DFT results

crystal; theory; remark; result
Fm-3m Al(111) on P-3m1 La2O2S(01-11); r2SCAN+rVV10; this method failed a lab check: work of separation; work per unit area to separate the interface into two free surfaces 0.893 J m⁻²
Pm-3m YPt₃(111) on P6₃/mmc Sm(0001); r2SCAN+rVV10; -; "work per unit area to separate the interface into two free surfaces 3.59 J m⁻²; closest atomic contact across the interface 2.76 angstrom; work function of YPt₃ minus that of Sm 0.729 eV"